{"compound": "wurtzite GaN", "space_group": "P63mc", "system": "interstitial N, charge 0, spin 1/2, about Cs symmetry, nucleus: Ga with 4 N at 1.89 to 1.94 Å, 2.63 Å from the atom with the most spin, mean of 2 alike", "method": "r²SCAN on HSE06 geometries", "⁶⁹Ga quadrupole coupling constant [MHz]": 23.8, "net spin within the atom's Voronoi cell [electrons]": 0.032}